Computed values

[Ti(OH)4(H2O)2](aq) + C7H6O2(aq) = [Ti(C7H5O2)(OH)3(H2O)2](aq) + H2O, ligand, in any protonation state: benzoate
functional: PBE0-D3(BJ)/SMD//B3LYP-D4 with no outer waters
remark: not checked against measurements, and ωB97M-V/SMD's mean absolute error on binding constants is 8.1 log units
log10 of the equilibrium constant at 25 °C: 5.8

Si-terminated NbSi2(10-12) with subsurface interstitial C, C areal density 1.0 nm⁻², energetically preferred site in the top 2.15 Å of the solid
functional: rev-vdW-DF2
remark: a host atom moved far off its site
vibrational frequency of C in the fixed host (lowest of three modes): 367 cm⁻¹
vibrational frequency of C in the fixed host (middle of three modes): 563 cm⁻¹
vibrational frequency of C in the fixed host (highest of three modes): 625 cm⁻¹

HfZrO4 in Pc, F on O's site next to interstitial H, polar orthorhombic phase, Hf and Zr in alternate (001) planes, charge +1, spin 1/2, on the O site with 1 Hf and 2 Zr at a mean 2.11 Å, about C1 symmetry, nucleus: Zr with 7 O at 2.07 to 2.21 Å, 3.34 Å from the atom with the most spin
functional: HSE
remark: hardly checked against measurements for such a metal; this charge is never the stable one; the orbital term is left out, and may be large; the isotropic part lacks core polarization
axial ⁹¹Zr hyperfine coupling b (A∥ = a + 2b): -2.58 MHz

amorphous In-Ga-Zn oxide (In:Ga:Zn = 5:1:3), O atom (bonded to 2 In, 1 Ga and 1 Zn; 2.86 Å from the defect) at an O vacancy holding two H (charge 0; as two H on metals; the missing O was bonded to 2 In and 1 Zn; nearest metals In at 2.1 Å, In at 2.1 Å, Zn at 2.2 Å, In at 3.2 Å and Zn at 3.2 Å)
functional: r²SCAN
remark: such values missed their lab check; a learned potential made the glass
quadrupole coupling C_Q of ¹⁷O: -1.34 MHz
field-gradient asymmetry η: 0.24